Q: What does DD-r²SCANH+SOC give for Ba2Ga2TaNbO10 (space group P-1) (+2.4% biaxial strain in (001), no Poisson relaxation)?
A: The theoretical direct band gap is 5.613 eV.

Task: estimate the HSE06 hybrid DFT result for CaMgAgY (space group F-43m).
Answer: formation energy per atom -0.14 eV atom⁻¹